An O atom (neighbours Ga at 1.88 Å (which has 5 O), Zn at 2.10 Å (5 O), In at 2.14 Å (5 O), In at 2.35 Å (5 O); 2.62 Å from the defect) at an O vacancy (charge 0; the missing O was bonded to 3 In and 1 Zn; nearest metals Zn at 1.6 Å, In at 2.0 Å, In at 2.3 Å, In at 2.5 Å and Zn at 3.0 Å) in glassy InGaZnO<sub>4</sub> was studied in DFT-r2SCAN (remark: such values missed their lab check; a learned potential made the glass), where its ¹⁷O C_Q equals 4.06 MHz and its quadrupolar asymmetry parameter η<sub>Q</sub> equals 0.47. An O atom (bonded to 2 In and 2 Zn; 3.90 Å from the defect) (the lower in coupling of 2 such) at an O vacancy holding one H (charge -1; as H on metal; the missing O was bonded to 1 In and 3 Zn; nearest metals In at 1.4 Å, Zn at 1.8 Å, Zn at 2.1 Å, Zn at 2.7 Å and Zn at 3.3 Å) in amorphous InZnO_x (In/Zn = 1/3) was studied in DFT-r2SCAN (remark: such values missed their lab check; a learned potential made the glass; it may ionize in a larger cell; metals trap two of the electrons, and in HSE06 such forms are almost never as stable as charge +1; the sign means little, as η is near 1), where its ¹⁷O C_Q equals -2.63 MHz and its quadrupolar asymmetry parameter η<sub>Q</sub> equals 0.98. An O atom (bonded to 2 In and 1 Zn; 3.75 Å from the defect) at an O vacancy holding one H (charge -1; as H on metal; the missing O was bonded to 1 In, 1 Ga and 2 Zn; nearest metals In at 1.4 Å, In at 2.1 Å, In at 2.1 Å, Zn at 3.0 Å and Ga at 3.4 Å) in a-In–Ga–Zn–O with cation ratio In:Ga:Zn = 4:2:3 was studied in LAK on r2SCAN geometries (remark: such values missed their lab check; a learned potential made the glass; metals trap two of the electrons, and in HSE06 such forms are almost never as stable as charge +1), where its ¹⁷O C_Q equals 4.90 MHz. Within HSE06 on r2SCAN geometries, an O atom (bonded to 2 Ga and 1 Zn; 2.93 Å from the defect) at an O vacancy holding two H (charge 0; as two H on metals; the missing O was bonded to 3 Ga; nearest metals Ga at 1.8 Å, Ga at 2.0 Å, Ga at 2.4 Å, Ga at 2.8 Å and Zn at 3.2 Å) in a-In–Ga–Zn–O with cation ratio In:Ga:Zn = 1:4:1 (remark: such values missed their lab check; a learned potential made the glass) is found to have a ¹⁷O C_Q of 4.46 MHz. Within LAK on r2SCAN geometries, an O atom (bonded to 3 In and 1 Zn; 3.77 Å from the defect) at interstitial H (charge -1; as H on metal; nearest metals Zn at 1.8 Å, In at 1.9 Å, Zn at 2.5 Å, In at 2.7 Å and Ga at 3.3 Å) in a-In–Ga–Zn–O with cation ratio In:Ga:Zn = 3:1:2 (remark: such values missed their lab check; a learned potential made the glass; usually not the lowest form at this charge; includes a lasting rearrangement of the glass) is found to have a ¹⁷O C_Q of 2.35 MHz. An O atom (bonded to 3 Ga at 1.85 to 1.87 Å) in glassy Ga<sub>2</sub>O<sub>3</sub> (undefected host, quenched structure no. 4) was studied in r2SCAN with semicore states (remark: such values missed their lab check; a learned potential made the glass), where its ¹⁷O C_Q equals 6.18 MHz. Within DFT-r2SCAN, an O atom (bonded to 1 Ga and 2 Zn; 2.30 Å from the defect) at an O vacancy (charge +2; the missing O was bonded to 1 In and 3 Zn; nearest metals In at 1.6 Å, Zn at 2.5 Å, Zn at 2.5 Å, Zn at 2.7 Å and Ga at 3.0 Å) in a-In–Ga–Zn–O with cation ratio In:Ga:Zn = 1:1:4 (remark: such values missed their lab check; a learned potential made the glass) is found to have a ¹⁷O C_Q of 4.81 MHz and a quadrupolar asymmetry parameter η<sub>Q</sub> of 0.56. Within LAK on r2SCAN geometries, an O atom (bonded to 1 In, 1 Ga and 1 Zn; 3.84 Å from the defect) at interstitial H (charge +1; as a hydroxyl; nearest metals Ga at 2.4 Å, In at 2.5 Å, Zn at 2.8 Å, Ga at 2.9 Å and In at 3.4 Å) in amorphous In-Ga-Zn oxide (In:Ga:Zn = 2:2:1) (remark: such values missed their lab check; a learned potential made the glass) is found to have a ¹⁷O C_Q of 4.31 MHz.